Simulation summary

compound; space group; case; experiment; method; remark; average electron effective mass [m₀]
K2Li2HfS4; C2/m; -; -; r²SCAN+rVV10+SOC; doubtful; 0.55
C28Cl14O6; P21/c; -; -; PBEsol+D3; -; 5.80
cubic CaSiO3 perovskite; -; -; -; PBEsol; -; 0.38
2H-SnS2; P-3m1; [1-100], [11-20] shear strain component = +2.4%; -; GLLB-SC; -; 0.49
Lu6O6SeS2; P-31m; -; -; r²SCAN; -; 0.51
Rb3SiH7; P4/mbm; -; -; r²SCAN; -; 0.68
RbCdInCl6; P312; -; -; PBEsol; -; 0.60
ScTlTe2O8; P-3m1; -; -; MS0; doubtful; 0.93
ilmenite-type ZnGeO3; R-3; -; -; GLLB-SC; -; 0.28
C18H8B2N4O4; P-1; P = 2 GPa; -; EV93; doubtful; 2.44
IrAsTe; Pca21; -2.25% uniaxial strain along [010]; -; WC; -; 0.64
6H-SiC; P63mc; +1.8% shear strain between [11-20] and [1-100]; unstrained SiC (6H, P63mc): electron mass 0.61 m_e; LDA; -; 0.47
Ti3Ni3PtBi4; Cm; -; -; PBEsol; doubtful: the gap is so narrow that the bands may be inverted; 0.57
Ne; Fm-3m; P = 4.5 GPa; Ne (solid, Fm-3m) at ambient pressure: electron mass 0.5 m_e (from Wannier series of Xe impurity, impurity exciton spectra); HSE06+D3; -; 0.71
MgSnP2O8; C2/m; +1% (010) biaxial strain, out-of-plane dimension fixed; -; PBEsol; -; 0.55
Cd3GeS3Te; Amm2; -4.5% (001) biaxial strain, out-of-plane dimension fixed; -; HSE06; -; 0.33
RbKCu2C4; P-4m2; at 2 GPa; -; LDA; -; 0.37
calcite-type InBO3; R-3c; +2% uniaxial strain along [1-100]; -; PBEsol; -; 0.43
Ba2BiTaO6; Amm2; -; -; r²SCAN; doubtful; 7.45
As3N5; C2/c; P = 20 GPa; -; PBEsol; -; 0.28
C20H12Cl2N4O4; Cc; -; -; LDA; doubtful; 7.44
ZnBi2Se4; R3m; -; -; r²SCAN+rVV10; doubtful; 0.79
HgBe3S3Se; Pmm2; -; -; r²SCAN; -; 0.34
SrSnZr2O6; R3; -; -; MS-B86bl; -; 2.21